{"formula": "BeNi4Zn3", "sg": "P4/mmm", "xc": "r2SCAN", "density [g cm⁻³]": 8.42, "decomposition energy (negative if stable) [meV per atom]": 7, "cohesive energy [eV atom⁻¹]": 3.63, "DOS at the Fermi level [per eV per atom]": 0.28}
{"formula": "LuScN2", "sg": "R-3m", "xc": "r2SCAN", "density [g cm⁻³]": 8.35, "decomposition energy (negative if stable) [meV per atom]": 22, "cohesive energy [eV atom⁻¹]": 6.59}
{"formula": "NOBr", "sg": "P21/c", "xc": "optB86b-vdW", "density [g cm⁻³]": 3.01, "decomposition energy (negative if stable) [meV per atom]": 169}
{"formula": "Ge2RuY3", "sg": "Pnma", "xc": "PBEsol", "density [g cm⁻³]": 6.38, "decomposition energy (negative if stable) [meV per atom]": 36, "DOS at the Fermi level [per eV per atom]": 0.68}
{"formula": "GeOZr3", "sg": "Cmcm", "xc": "r2SCAN", "density [g cm⁻³]": 7.17, "decomposition energy (negative if stable) [meV per atom]": 27, "cohesive energy [eV atom⁻¹]": 6.38, "DOS at the Fermi level [per eV per atom]": 0.35}
{"formula": "NiV2O6", "sg": "P-1", "xc": "r²SCAN+U", "density [g cm⁻³]": 4.36, "decomposition energy (negative if stable) [meV per atom]": 0}
{"formula": "BaO6PtTe", "sg": "P312", "xc": "r2SCAN", "density [g cm⁻³]": 6.62, "decomposition energy (negative if stable) [meV per atom]": -53, "cohesive energy [eV atom⁻¹]": 4.56}
{"formula": "RbAlP", "sg": "C2/m", "xc": "r2SCAN", "density [g cm⁻³]": 3.07, "decomposition energy (negative if stable) [meV per atom]": 58, "cohesive energy [eV atom⁻¹]": 3.16}